Calculated properties

EAM (force field) gives CoNiAl6 in P-6m2 a lowest ω_opt(Γ) (< 0 if imaginary) of 25.70 1/cm. r2SCAN+D3(BJ) predicts that C20H16Br4FeS8Se8 in P-1 (-2.4% biaxial strain parallel to (010)) has a density of states within about 0.4 eV of the Fermi energy of 0.108 states/eV per atom, an electron spin polarization in an energy window around EF of -37.46 %, a largest atomic spin magnetic moment of 3.793 μ_B, a strain energy per atom of 1.362 meV atom⁻¹ and a mean biaxial stress (tension positive) of -0.592 GPa.